formula	symmetry	system	theory	remark	result
β-Ga2O3	C2/m, monoclinic	Ca_Ga–Al_Ga, charge 0, spin 1/2, on the Ga site with 6 O at a mean 2.00 Å and the Ga site with 6 O at a mean 2.00 Å, about C1 symmetry, nucleus: Al with 6 O at 1.88 to 1.96 Å, part of the defect, 1.96 Å from the atom with the most spin	PBEsol on HSE06 geometries	-	²⁷Al nuclear quadrupole coupling constant (NQCC) 2.16 MHz; ∫(ρ↑ − ρ↓) dV over the atom's Voronoi cell -0.004 electrons
wurtzite AlN	P6_3mc, hexagonal	Zr_Al–Be_Al, charge +1, spin 1/2, about C1 symmetry, nucleus: Al with 4 N at 1.87 to 1.89 Å, 1.88 Å from the atom with the most spin	DD-PBE0 on HSE06 geometries	-	²⁷Al nuclear quadrupole coupling constant (NQCC) -3.58 MHz; ∫(ρ↑ − ρ↓) dV over the atom's Voronoi cell -0.001 electrons
sapphire (Al2O3)	-	H_i–Zn_Al, charge +1, spin 1/2, about C1 symmetry, nucleus: Al with 6 O at 1.84 to 1.95 Å, 1.93 Å from the atom with the most spin	PBEsol on HSE06 geometries	the sign means little, as η is near 1	²⁷Al nuclear quadrupole coupling constant (NQCC) 2.47 MHz
Hf1 O4 Zr1	Pc, monoclinic	F_O–Al_Zr, polar orthorhombic phase, Hf and Zr in alternate (001) planes, charge +1, spin 1/2, on the O site with 2 Hf and 1 Zr at a mean 2.11 Å, about C1 symmetry, nucleus: Al with 5 O at 1.87 to 1.97 Å, part of the defect, 1.89 Å from the atom with the most spin	DD-PBE0 on HSE06 geometries	a lower, rearranged state exists	²⁷Al nuclear quadrupole coupling constant (NQCC) 10.7 MHz; ∫(ρ↑ − ρ↓) dV over the atom's Voronoi cell -0.011 electrons